Calculated properties

Within r2SCAN, with faces that a learned potential relaxed and DFT didn't, cubic RhCu7 in Fm-3m (face: (1 0 0)) is found to have a formation energy of a 5 nm nanoparticle from MLIP-relaxed slabs (no DFT relaxation) of 0.187 eV atom⁻¹.

orthorhombic Cs2RuO4 (caesium ruthenate) in Pnma was studied in r2SCAN, with faces that a learned potential relaxed and DFT didn't, where its formation energy of a 5 nm nanoparticle from MLIP-relaxed slabs (no DFT relaxation) equals -1.450 eV atom⁻¹.

Within r2SCAN+rVV10, with faces that a learned potential relaxed and DFT didn't, tetragonal NdCo4Sn6 in I-42m (face: (0 0 1)) is found to have a formation energy of a 5 nm nanoparticle from MLIP-relaxed slabs (no DFT relaxation) of 0.016 eV atom⁻¹.

rhombohedral La3YO6 in R-3 was studied in r2SCAN+rVV10, with faces that a learned potential relaxed and DFT didn't, where its formation energy of a 5 nm nanoparticle from MLIP-relaxed slabs (no DFT relaxation) equals -3.594 eV atom⁻¹.

Within r2SCAN+rVV10, with faces that a learned potential relaxed and DFT didn't, tetragonal MgHg2CdTe4 in I-42m (face: (1 0 0)) is found to have a formation energy of a 5 nm nanoparticle from MLIP-relaxed slabs (no DFT relaxation) of -0.362 eV atom⁻¹.

triclinic La5C2I9 in P-1 was studied in r2SCAN, with faces that a learned potential relaxed and DFT didn't, where its formation energy of a 5 nm nanoparticle from MLIP-relaxed slabs (no DFT relaxation) equals -1.428 eV atom⁻¹.

Within r2SCAN, with faces that a learned potential relaxed and DFT didn't, CeRhAl4Si2 in P4/mmm is found to have a formation energy of a 5 nm nanoparticle from MLIP-relaxed slabs (no DFT relaxation) of -0.482 eV atom⁻¹.

Al2IrO6 in P321 was studied in r2SCAN, with faces that a learned potential relaxed and DFT didn't, where its formation energy of a 5 nm nanoparticle from MLIP-relaxed slabs (no DFT relaxation) equals -1.981 eV atom⁻¹.